Simulation summary

MAB phase manganese aluminum boride in Cmmm, (110)-oriented surface, top layer half a layer of Al, then B | r2SCAN | work function 4.67 eV
Ni2In-type barium hydride, (10-10)-oriented surface, top layer half a layer of H, then BaH | r2SCAN | outer atoms move out from slab middle (H) -0.53 Å
MoRu3 in P-6m2, dilute Mn solute | r2SCAN (remark: it replaces Mo; with a chemical potential of 0.0 eV for the replaced atom) | heat of solution from its element -0.18 eV
Cd2P6O17 in P21/c, native Cd interstitial | HSE06 (remark: further charges may be stable; By its imaginary polar vibration the perfect crystal would distort at 0 K, and these numbers are for the undistorted form) | transition level above valence band (+2/+1) 4.11 eV | transition level below conduction band (+2/+1) 2.33 eV | transition level above valence band (+1/0) 4.13 eV | transition level below conduction band (+1/0) 2.32 eV